In the lab, Zr3Al (Pm-3m) shows a band gap of 0 eV (a metal, no gap). When Zr3Al (space group #59) is calculated with HSE06, the calculated band gap is 0.00 eV.